Calculated properties

Crystal; Symmetry; Case; Theory; B0 [GPa]
tetragonal InBP₂; P-4m2; -; DFT (PBE); 93
trigonal WMoNi₃Al₇; P312; -; MACE-MPA-0 (machine-learned potential); 135
monoclinic Ag₂PbSnS₄; C2/m; -; PET-OMat-S (machine-learned potential); 59
rhombohedral GdGaO₃; R3c; -; SevenNet-l3i5 (machine-learned potential); 130
tetragonal Sn₂PbSi; P-4m2; -; DFT (LDA); 50
cubic TcN; Pm-3m; -; DFT (PBE); 327
trigonal Pb₂SnSe₃; P-3m1; using the Pb₂SnS₃ cell parameters; SevenNet-0 (machine-learned potential); 71
orthorhombic FePI; Pmn2₁; -; DFT (PBEsol); 104
YNi4Al8; I4/mmm; -; PET-OMat-S (machine-learned potential); 118
Ga3AlAs4; P-4m2; -; DFT (PBEsol); 70
SnSi2CO8; C2; -; MACE-MPA-0+D3(BJ) (machine-learned potential); 47
Sc2I3Br3; R3; -; SevenNet-0+D3(BJ) (machine-learned potential); 11
tetragonal WP; I4₁md; -; PET-OMat-S (machine-learned potential); 228
trigonal Ga₂Al₄NAs₅; P3m1; -; PET-OMAD-S (machine-learned potential); 76
CoZn2Te3; Imm2; -; MACE-MPA-0 (machine-learned potential); 43
hexagonal Ta₂W₃CN₄; P-6m2; -; DFT (PBEsol); 374